Calculated properties

According to r2SCAN with independent particles and HSE06's gap, at 589 nm, GaNO₂Zn₂ (#186) (gap: HSE06, wavelength: 589, thickness: 500) has a sub-direct-gap refractive index n(589 nm) of 2.16 and a birefringence at 589 nm (if below the direct band gap) of 0.006.

According to r2SCAN with independent particles and HSE06's gap, at 589 nm, Br₁₆Ge₅Mn₃ (#8) (gap: HSE06, wavelength: 589, thickness: 500) has a sub-direct-gap refractive index n(589 nm) of 2.21 and a birefringence at 589 nm (if below the direct band gap) of 0.058.

According to r2SCAN+U with independent particles and HSE06's gap, at 589 nm, FeGaLa₂O₆ (#14) (gap: HSE06, wavelength: 589, thickness: 500) has a sub-direct-gap refractive index n(589 nm) of 2.20 and a birefringence at 589 nm (if below the direct band gap) of 0.032.

According to r2SCAN+rVV10 with independent particles and HSE06's gap, at 589 nm, Ba₂CdTe₃ (#62) (gap: HSE06, wavelength: 589, thickness: 500) has a sub-direct-gap refractive index n(589 nm) of 2.83 and a birefringence at 589 nm (if below the direct band gap) of 0.009.

At the r2SCAN+U with independent particles and HSE06's gap, at 589 nm level, CaGeMnO₄ (#62) (gap: HSE06, wavelength: 589, thickness: 500) shows a sub-direct-gap refractive index n(589 nm) of 1.80 and a birefringence at 589 nm (if below the direct band gap) of 0.063.

According to r2SCAN with independent particles and HSE06's gap, at 589 nm, BiO(CH₄N₂)(CH₄PO₃N₂)(CH₅PO₃N₂)₂(OH)₂ (#1) (gap: HSE06, wavelength: 589, thickness: 500) has a sub-direct-gap refractive index n(589 nm) of 1.73 and a birefringence at 589 nm (if below the direct band gap) of 0.238.